First-principles data

crystal; symmetry; system; theory; remark; result
hydroxylated (111) surface of bixbyite-type In2O3 with a bridging OH coverage of 3.4 nm⁻²; -; "surface In atom (bonded to 5 O, and to O of the adsorbate; 1.3 Å below the adsorbate-free surface's top heavy atom) beside reacted acetylacetone (enol) (split into C5H7O2 (on In) and H (on O)), at a coverage of 0.56/nm²"; HSE06 ΔSCF on r²SCAN+rVV10 geometries; other products may be lower; binding energy offset of the indium 3d5/2 photoemission peak from the substrate's own peak 0.51 eV
Ru–ligand bond scission on Al/Ru-terminated RuAl(110) (Ru(cyclo[C(CH2CH2)CHCHCHCH])* → Ru* + cyclo[C(CH2CH2)CHCHCHCH]*); -; -; rev-vdW-DF2; "this method missed its lab check; the saddle has no imaginary mode on a rigid slab; a much lower path may exist; DFT didn't follow the whole path"; barrier height from the adsorbed reactant to the transition state 1.47 eV
AlI3 adsorbate on the IrAl(110) slab with mixed Al–Ir termination and a pre-existing Al adlayer of 3.9 atoms/nm²; -; A = 1.02 nm²; rev-vdW-DF2; "this method missed its lab check on clean surfaces; it may split as it lands"; "adsorption energy E_ads (negative = bound) -2.43 eV; weakening of adsorption relative to the clean surface (positive if weaker) 0.82 eV"
isolated W atom on a suspended pristine 1T-PtSe2 monolayer; -; -; r²SCAN+rVV10; "not checked against measurements; at its deepest site the atom has taken the place of one Pt, which it pushed off"; activation energy for penetration of the sheet from its lowest-energy site 1.06 eV
the reaction SiH2I2* → SiHI2* + H* on Co/Si-terminated CoSi(100) precovered with 5.1 I per nm²; -; 1.17 nm² cell; optB88-vdW//rev-vdW-DF2; "not checked against measurements; it may split as it lands; the layer rearranges into a higher form than its reference, and a lower one may exist; the search may have missed a lower arrangement of the layer"; ΔE_rxn (species adsorbed separately) 0.37 eV
biaxially strained H-covered Si(001)-(2×1), ε = −1.5%; -; neutral N atom on Si's site, surface supercell of 2.29 nm²; HSE06-D3(BJ)//r²SCAN+rVV10; "r2SCAN+rVV10 missed its lab check; includes a rearrangement of the surface; its electronic state is in doubt"; segregation energy from the ninth to the top atomic layer, negative if favourable -0.73 eV
tetragonal titanium aluminum nitride (TiAlN2); I41/amd; V_Al–Ar complex, nearest neighbours of Ar: 6 N, 3 Ti, 5 Al, one Ti displaced from its lattice site to an Al site; r²SCAN; rough, from a coarse k-mesh; relaxation volume 15.1 Å3
cubic Ir; Fm-3m; Ru-O complex (substitutional Ru and off-center substitutional O on two Ir sites), 108-site cell, d_pair = 4.30 Å, site-to-site distance 4.72 Å, 1 host neighbor in common, CN(O–Ir) = 3; r²SCAN; -; "relaxation volume change ΔV_rel on pairing 0.0 Å3; maximum host-atom displacement 0.11 angstrom; Bader charge on Ru 0.38 e; closest Ru-Ir contact 2.63 angstrom; displacement of Ru from the ideal lattice site 0.00 angstrom; Bader charge on O -0.79 e"
amorphous mixed oxide of indium, gallium and zinc in the atomic proportions 2:1:2; -; O atom (neighbours Zn at 1.96 Å (which has 4 O), Zn at 2.09 Å (4 O), In at 2.18 Å (5 O), In at 2.20 Å (5 O)), sample 5, generated by quenching, no defect introduced, smeared by 1 eV, energy axis anchored to the peak position measured for ZnO; r²SCAN with a full core hole; "not checked against measurements; a learned potential made the glass"; "O K-edge XAS peak cross-section (1st of 3 peaks) 0.81 Mb; σ_abs at O K-edge peak 2 of 3 0.85 Mb; O K-edge XANES peak cross-section (peak 3 of 3) 0.83 Mb"
Cl-terminated m-HfO2(-111) (9.2 Cl nm⁻²); -; reaction Hf* + 4 Cl* + 4 CH3SH(g) → Hf vacancy + Hf(SCH3)4(g) + 4 HCl(g) at a top Hf atom (originally bonded to 4 O and 3 Cl), cell area 1.31 nm²; rev-vdW-DF2//r²SCAN+rVV10; "r2SCAN+rVV10 missed its lab check on which materials etch; includes the strain of a crowded layer; may include a rearrangement of the surface"; net reaction energy per atom removed 3.53 eV
reaction Pt(CH3)(cod)* → Pt(cod)* + CH3* on Pt(111); -; cod: 1,5-cyclooctadiene; harmonic transition-state theory on r²SCAN+rVV10//rev-vdW-DF2; the same calculation in rev-vdW-DF2 missed its lab check on barriers; "log10 k_fwd (s⁻¹) at 200 °C 8.4; log10 k_fwd (s⁻¹) at 300 °C 9.3; log10 k_fwd (s⁻¹) at 400 °C 9.9; log10(k_rev/s⁻¹) at 300 °C, per site at unit coverages 0.6"
(La, Al) co-doped Ruddlesden-Popper Sr5Ti4O13 (2 La on Sr sites and 2 Al on Ti sites per 2 formula units); -; lowest-energy arrangement identified, zero stress, space group P-1; HSE06 on r²SCAN+rVV10 geometries; "not checked against measurements; its symmetry isn't settled"; theoretical electronic band gap 3.45 eV
amorphous InGaO_x (In/Ga = 1/5); -; "O atom (bonded to 1 In and 2 Ga; 3.89 Å from the defect) at interstitial H (charge -1; as a hydroxyl; nearest metals Ga at 2.6 Å, Ga at 2.6 Å, Ga at 2.8 Å, Ga at 2.8 Å and In at 3.0 Å)"; HSE06 on r²SCAN geometries; "such values missed their lab check; a learned potential made the glass; the structure isn't a minimum in HSE06; metals trap two of the electrons, and in HSE06 such forms are almost never as stable as charge +1; includes a lasting rearrangement of the glass"; ¹⁷O quadrupole coupling constant (C_Q) 5.11 MHz
N vacancy near the interface of SiO2 on Si3N4 (model 2); -; 4.9 Å into the amorphous Si3N4 from interface 2, site bonded to 3 Si, EF at the VBM of amorphous Si3N4, vs. N2 molecules; HISS; "one site in one model; not checked against measurements"; "formation energy for a defect charge of +1 0.98 eV; formation energy for a defect charge of -1 6.76 eV"
reaction Si3H8* → SiH3SiH2SiH2* + H* on Si-terminated tetragonal MoSi2(112) precovered with 3.6 (Cp) per nm²; -; A = 1.65 nm²; optB88-vdW//rev-vdW-DF2; "the same calculation in rev-vdW-DF2 missed its lab check on clean surfaces' barriers; the layer rearranges into a higher form than its reference, and a lower one may exist; the search may have missed a lower arrangement of the layer"; "barrier height from the adsorbed reactant to the transition state 1.18 eV; reverse Ea relative to isolated adsorbed products 1.16 eV; saddle-point energy with respect to the gaseous reactant 0.61 eV"
fluorinated (110) surface of rutile SnO2 bearing 9.3 F atoms per nm²; -; reaction Sn* + 4 F* + 3 H(Me2amd)(g) → Sn vacancy + SnF(Me2amd)3(g) + 3 HF(g) (Me2amd = N,N'-dimethylacetamidinate) at a top Sn atom (originally bonded to 5 O and 1 F), cell area 1.29 nm²; ωB97M-V//r²SCAN+rVV10; "r2SCAN+rVV10 missed its lab check on which materials etch; sensitive to the slab's thickness"; net reaction energy per atom removed 5.91 eV